First-principles data

Q: What does LAK on r²SCAN geometries give for a Zn atom (bonded to 5 O at 1.97 to 2.43 Å) in InGaZnO₄ quenched into the amorphous state at 270 K ps⁻¹ (defect-free, melt-quenched sample 7) (remark: such values missed their lab check; a learned potential made the glass)?
A: The C_Q(⁶⁷Zn) is 19.6 MHz.